Simulation summary

| compound | case | method | remark | Ru 3d5/2 binding energy shift relative to the substrate peak [eV] |
|---|---|---|---|---|
| clean RuAl(110) slab | surface Ru atom (bonded to 6 Al and 4 Ru, and to S of the adsorbate; 0.1 Å above the adsorbate-free surface's top heavy atom; one of 2 alike) beside intact adsorbed MeSH, surface coverage 1.00 nm⁻² | PBEsol ΔSCF on r²SCAN+rVV10 geometries | its lab check passed, but had no case like this; at best metastable, as a reacted form is lower | 0.20 |